amorphous InGaZnO4 of low density (5.53 g/cm³), O atom (of a hydroxyl; neighbours Ga at 1.87 Å (which has 4 O), In at 2.22 Å (6 O); H at 0.980 Å; 0.98 Å from the defect) at interstitial H (charge +1; as a hydroxyl; nearest metals Ga at 2.4 Å, In at 2.7 Å, Ga at 2.8 Å, Zn at 2.9 Å and Ga at 2.9 Å) | r2SCAN with a full core hole (remark: such values missed their lab check; a learned potential made the glass) | O K-edge XANES onset shift (same atom, with defect minus without) 1.81 eV | O K-edge XAS centroid shift vs. the same atom in the defect-free structure 0.69 eV